{"compound": "interstitial B at the coincidence interface of Al-terminated θ-CuAl2(001) with Ti(0001)", "system": "most stable site, one solute atom per 1.08 nm², matched at 3:15 surface cells, rotated by 15°, Ti strained by 0.1% and -3.6%", "method": "r2SCAN meta-GGA", "remark": "an idealized interface, with no sites tried inside the Ti; the partner has distorted; the host has moments that may be an artifact; the interface was relaxed in a higher electronic state", "distance from the B solute to the nearest Al atom [Å]": 2.24, "distance from the B solute to the nearest Ti atom [Å]": 2.25, "site volume of the B solute from Voronoi tessellation [Å³]": 11.0}